Computed values

wurtzite AlN, C interstitial (C$_\text{i}$), charge +3, spin 1/2, about C3v symmetry, nucleus: Al with 4 N at 1.81 to 1.94 Å and 1 C at 2.24 Å, 2.24 Å from the atom with the most spin, mean of 3 alike by HSE06 (remark: this charge is never the stable one; a lower, rearranged state exists; the isotropic part lacks core polarization) → smallest-magnitude principal value of the ²⁷Al hyperfine tensor 0.58 MHz, intermediate-magnitude principal component of A(²⁷Al) 1.29 MHz, ²⁷Al principal hyperfine constant A$_{ii}$ (largest in magnitude) 2.19 MHz
α-Al$_{2}$O$_{3}$ in #167, C interstitial (C$_\text{i}$), charge +1, spin 1/2, about C1 symmetry, nucleus: Al with 6 O at 1.84 to 2.03 Å, 2.5 Å from the atom with the most spin by HSE06 (remark: this charge is never the stable one; the isotropic part lacks core polarization) → smallest-magnitude principal value of the ²⁷Al hyperfine tensor 16.2 MHz, intermediate-magnitude principal component of A(²⁷Al) 17.1 MHz, ²⁷Al principal hyperfine constant A$_{ii}$ (largest in magnitude) 21.0 MHz